DFT results

ωB97M-V//r2SCAN+rVV10 gives the reaction Mo(CO)6 → MoC6O6(NH2)* (in which the surface's Si-N bond parts, with what it took from the surface in brackets) at a full inhibitor layer of butylamine (bound by BuNH2 → C4H11N*; 1.7 per nm²), less one molecule per cell, on amorphous Si3N4 with 4.3 NH2 and 4.3 NH per nm² (1.16 nm² cell) (remark: not checked against measurements; its edge-sharing tetrahedra may be unusually reactive; one patch of a glass that a learned potential made; the slab has a lower form) a transition-state energy (relative to the separated reactants) of 0.82 eV, an activation barrier (from the adsorbed state) of 1.50 eV, a shift of the transition-state energy by the inhibitor (inhibited less uninhibited surface, each at its best site) of -0.34 eV and a reaction energy (from the separated reactants to the adsorbed products) of -0.62 eV.
r2SCAN-D4//PBE0-D3(BJ) gives the gas-phase reaction Sc(NHMe)3 → ScH(NHMe)2 + HN=CH2 (remark: not checked against measurements) a reaction enthalpy at 298 K of 219.4 kJ/mol.
r2SCAN on r2SCAN+rVV10 geometries predicts that a surface W atom (bonded to 10 W, and to Si and Cl of the adsorbate; 0.1 Å above the adsorbate-free surface's top heavy atom; one of 2 alike) beside reacted SiH2Cl2 (split into SiH2 (on W) and 2 × Cl (on W)) on bare W(110) slab (adsorbed at an areal density of 0.88/nm²) (remark: other products may be lower) has a Bader charge of W (ground state) of 0.13 e, a Bader charge of W (with the core hole, counting its charge) of -0.47 e and a range of the initial-state W 4f7/2 shifts over the like atoms (highest less lowest) of 0.11 eV.
HSE06 on r2SCAN geometries predicts that the perfect screw dislocation in As1 B1 (F-43m, #216) (Burgers vector 1/2⟨110⟩, line along ⟨110⟩, core structure: shuffle set, in the middle of a six-membered ring, dipole array with cores 17 Å apart) (remark: not checked against measurements) has a line energy (core and elastic parts) of 1.773 eV/Å.
HSE06 predicts that Pt replacing In (PtIn) in zinc-blende InP (net charge -1 e) (remark: rough, as its electronic state depends on the k-points; the force constants are rough) has an on-site force constant of Pt (softest direction) of 5.7 eV/Å², an on-site force constant of Pt (intermediate direction) of 12.0 eV/Å² and an on-site force constant of Pt (stiffest direction) of 12.0 eV/Å².
r2SCAN+rVV10 with HSE06 band edges predicts that a Zn substitutional on B in h-boron nitride (P6_3/mmc, No. 194) (each chemical potential set to the energy per atom of the pure element) (remark: not converged with the cell's size; not checked against measurements) has a formation energy with Fermi level in mid gap of 6.19 eV and a most stable charge with Fermi level in mid gap of -1 e.
r²SCAN predicts that Cl at the Σ5 (310)[001] symmetric tilt grain boundary of Cu (fcc) (substituted for Cu, areal solute concentration 2.47 atoms/nm²) has a shortest Cl-Cu distance of 2.27 Å, a Bader charge of the Cl solute of -0.61 e and an expansion normal to the boundary, relative to the clean one of 0.24 Å.
PBEsol gives Rh ad-cluster of 4 atoms on Rh(111) (lowest-energy structure lying parallel to the surface) (remark: its magnetic state differs between methods) a shortest Rh-Rh distance within the cluster of 2.57 Å, a shortest distance to a surface Rh atom of 2.52 Å, a net Bader charge on the cluster of -0.02 e, a net Hirshfeld spin moment on the cluster of 0.0 μB and an adhesion energy against the free cluster frozen in this shape (positive if bound) of 11.58 eV.